Formula, System, Functional, Remark, Segregation energy from the same sort of site in bulk NiSi (negative if bound) at the most stable site [eV]
interstitially O-doped (101) twin boundary in MnP-type NiSi, number of solute atoms per unit GB area = 0.99 nm⁻², RPBE, not checked against measurements; a lower structure may exist, -1.71